First-principles data

Compound  Space group  System  Theory  Remark  Result
TiF4 adsorbed on the α-cristobalite SiO2 (101) surface (4.9 single silanols nm⁻²)  -  coverage 0.61 × 10¹⁴ cm⁻², molecular state  rev-vdW-DF2//r2SCAN+rVV10  the same calculation in r2SCAN+rVV10 missed its lab check  binding energy to the surface (negative if bound) -0.76 eV
cubic RuAl (ruthenium monoaluminide)  Pm-3m  cleavage on the (110) plane, interlayer spacing 2.11 Å at the cut, mixed Ru/Al termination on both faces  DFT (r2SCAN)  r2SCAN probably overstates the clean faces' magnetism  maximum atomic moment m_max in the large-separation limit of rigid cleavage 0.40 μB